First-principles data

Within r²SCAN+rVV10, RhGeSe4 [No. 12] is found to have an interband imaginary permittivity ε″ at 3 eV of 18 and an interband imaginary permittivity ε″ at 5 eV of 7.9.